First-principles data

Within PBEsol, Y-doped polar orthorhombic (Pca2_1) HfO2 with Y on 6.25% of cation sites, compensating vacancies on 1.56% and uncompensated vacancies on 1.56% of the O sites (no applied stress, random alloy modelled by one Hf30Y2O62 SQS, single-domain, axis convention: 1 the longest axis, 3 parallel to P on the fluorite-referenced branch) (remark: not checked against measurements) is found to have an elastic constant C44 of 84 GPa, an elastic constant C55 of 81 GPa and an elastic constant C66 of 115 GPa.
gaseous InMe3(SMe2) (name: (dimethyl sulfide)trimethylindium) was studied in ωB97M-V without VV10//ωB97X-D3(BJ), where its permanent dipole moment equals 3.60 D.
Within PBEsol, the Σ21 (541)[-111] symmetric tilt grain boundary in CsCl-type IrAl (remark: not checked against measurements) is found to have a separation energy of 3.28 J m⁻².
Within RPBE//r²SCAN+rVV10, the reaction Hf* + 4 F* + 2 CF3COOH(g) → Hf vacancy + HfF2(CF3COO)2(g) + 2 HF(g) at a top Hf atom (originally bonded to 6 F) on (100)-oriented HfF4 surface (in-plane supercell area: 1.52 nm2) (remark: r2SCAN+rVV10 missed its lab check on which materials etch) is found to have an overall energy of reaction per atom etched of 1.65 eV.